First-principles data

We ran PBE0-D3(BJ) on the gas-phase reaction Ti(NMe2)4(C2H4) → Ti(NMe2)4 + C2H4 (remark: not checked against measurements; a ligand is only loosely held) and found that its DH_298 (bond dissociation enthalpy) is 12.1 kJ/mol and its entropy change of the reaction at 298 K and 1 bar is 125 J/(mol K).

We ran HSE06 (partly with r2SCAN force constants) + T-matrix and Boltzmann transport on interstitial H in MgO (Fm-3m) (charge -1, no free-carrier scattering, 1e20 defects/cm³) (remark: the same calculation in r2SCAN missed its lab check on dopants that give free carriers; the defect's scattering is probably a little low) and found that its average inverse phonon lifetime due to defects at 2 THz is 8.1 ns⁻¹, its average inverse phonon lifetime due to defects at 3 THz is 49 ns⁻¹, its average inverse phonon lifetime due to defects at 4 THz is 140 ns⁻¹, its average inverse phonon lifetime due to defects at 6 THz is 310 ns⁻¹, its average inverse phonon lifetime due to defects at 8 THz is 140 ns⁻¹ and its average inverse phonon lifetime due to defects at 12 THz is 150 ns⁻¹.

We ran ωB97M-V//ωB97X-D3(BJ) on the gas-phase dissociation Ni(CO)2(SMe2)⁺ → Ni(CO)(SMe2)⁺ + CO (remark: not checked against measurements; far from the other functionals; the double hybrid and the other functionals disagree) and found that its dissociation energy D_0 is 0.86 eV.

We ran scalar-relativistic r2SCAN on an isolated pair of neutral Nb and Rh atoms (lowest electronic state found, spin-unrestricted) and found that its ⟨S²⟩ value at R = 0.7 Å is 2.57, its ⟨S²⟩ value at R = 0.8 Å is 2.03, its ⟨S²⟩ value at R = 0.9 Å is 2.03, its ⟨S²⟩ value at R = 1 Å is 2.02, its ⟨S²⟩ value at R = 1.1 Å is 2.06 and its ⟨S²⟩ value at R = 1.2 Å is 2.01.

We ran ωB97X-D3(BJ) on gaseous SiCl3(NH3) (name: amminetrichlorosilicon) and found that its Hirshfeld charge on Si is 0.24 e, its Hirshfeld q_min(Cl) is -0.16 e, its maximum Hirshfeld partial charge among the Cl atoms is -0.15 e, its Hirshfeld charge on the NH3 ligand is 0.22 e, its net Hirshfeld spin population at the Si site is 0.60 and its minimum Hirshfeld spin population on any Cl atom is 0.06.

When CaCu (P2₁/m) (r2SCAN-optimized geometry with lattice parameters b < a < c) is calculated with HSE06 + Boltzmann transport with a constant mean free path (remark: the same calculation in r2SCAN missed its lab check; so anisotropic that a polycrystal's value can lie far from the mean), the directionally averaged low-field Hall coefficient R0 at T = 295 K is -3.75 ×10⁻¹⁰ m³/C.

When the reaction Hf(NMe2)4 → HfC4H12N2* + C2H6N* + C2H6N* (Hf(NMe2)4 = tetrakis(dimethylamido)hafnium) at a full inhibitor layer of butanethiol (bound by BuSH → C4H9S* + H*; 0.7 per nm²) on amorphous SiO₂ after drying, with exposed, strained Si and a free OH coverage of 1.4 per nm² (A = 1.45 nm², P = 10 Pa) is calculated with transition-state theory on r2SCAN+rVV10 (remark: not checked against measurements; an unconfirmed saddle; one patch of a glass that a learned potential made; the slab has a lower form; with estimated vibrations), the log10(ν / s⁻¹) of the reaction out of the adsorbed state at 250 °C is 13.1 and the log k (base 10, k in s⁻¹) for the surface reaction from the adsorbed state at 250 °C is 3.7.

When the third transition state in the aqueous cleavage of the Si-F bond of Si(OH)F2-F by acid hydrolysis with H3O⁺ (3 further explicit waters, etchant at 1 mol/L, associative path; at this point: Si-F breaks and H transfer) is calculated with B3LYP-D4/C-PCM, the r(Si–F_leaving) is 2.253 angstrom and the absolute value of the imaginary frequency is 233 cm⁻¹.

We ran harmonic transition-state theory on rev-vdW-DF2 on the reaction Pt(MeCp)(CH2)(CH3)2* → Pt(MeCp)(CH3)2* + CH2* on Pt(111) (remark: this method missed its lab check on barriers) and found that its log10 kf(200 °C) in s⁻¹ is 10.6, its log10 kf(300 °C) in s⁻¹ is 11.0, its log10 kf(400 °C) in s⁻¹ is 11.3 and its log10 of the reverse rate constant in s⁻¹ at 300 °C, per site at unit coverages is 6.4.

When P42/nmc-phase ZrO₂ with 6.25% Y and 3.12% Si cation substitution, compensated by vacancies on 1.56% of the O sites (σ = 0, single SQS configuration, Zr₂₉Y₂SiO₆₃) is calculated with r2SCAN+rVV10, the effective coordination number of Y is 7.6, the mean Y bond length is 2.311 angstrom, the effective coordination number of Zr is 6.6, the mean Zr bond length is 2.149 angstrom, the effective coordination number of Si is 4.0 and the mean Si bond length is 1.644 angstrom.

When CH₂NC(CH₃)NC* → CHNC(CH₃)NC* + H* on Co(0001) is calculated with r2SCAN+rVV10//rev-vdW-DF2 (remark: not checked against measurements), the reaction energy relative to isolated adsorbed species, without coadsorbate interactions is 0.02 eV.

We ran rev-vdW-DF2 on CN adlayer on Al-terminated Al₃Ta(110) (1.4 nm² of surface per periodic cell) (remark: not checked against measurements; the surface itself rearranges; at best metastable in rev-vdW-DF2; lies above a mixture of thinner and denser layers in rev-vdW-DF2; may be far too high, as forms that rebuild the surface were set aside) and found that its Ē_f per adsorbate (θ = 8.6 nm⁻², zero of energy: CH₄(g), NH₃(g), H₂(g)) is 2.50 eV.

We ran DFT (r2SCAN) on a Ga atom (bonded to 4 O at 1.82 to 1.91 Å) in amorphous InGaZnO4 (defect-free, quenched sample 7) (remark: such values missed their lab check; a learned potential made the glass; the sign means little, as η is near 1) and found that its C_Q(⁷¹Ga) is -15.8 MHz and its quadrupole asymmetry parameter η is 0.94.

We ran DD-PBE0 on HSE06 geometries on a defect pair of a monovacancy and substitutional B in diamond cubic elemental silicon (Fd3̄m) (charge 0, spin 1/2, about Cs symmetry, nucleus: Si with 4 Si at 2.36 Å, 5.89 Å from the atom with the most spin) (remark: the isotropic part lacks core polarization) and found that its Si-29 contact hyperfine constant is -12.2 MHz and its axial component b of the ²⁹Si hyperfine tensor (A∥ = a + 2b) is -1.51 MHz.

When vacancy-assisted Co migration in tantalum heminitride (Ta₂N) (P3̄1m) (Ta-site substitutional–vacancy pair, vacancy also on the Ta site) is calculated with DFT (r2SCAN) (remark: this method missed its lab check; a lower path may be missing), the activation energy of diffusion at a fixed vacancy concentration is 2.88 eV.

When the gas-phase reaction P(NH2)3 → P(NH2)2 + NH2 is calculated with r2SCAN-D4//PBE0-D3(BJ) (remark: not checked against measurements), the DH_298 (bond dissociation enthalpy) is 322.4 kJ/mol.